the calcium nickel antimonide CaNi4Sb2 [I4/mcm, tetragonal] was studied in r²SCAN-L, where its DOS near EF (about ±0.4 eV) equals 0.628 states/eV per atom. Within optB88-vdW, the (101) surface of Zr4CuGa [P4/mcc] (8.1 Å film) (remark: doubtful: it includes the strain energy of another functional's geometry) is found to have a surface formation energy of 1.80 J/m^2.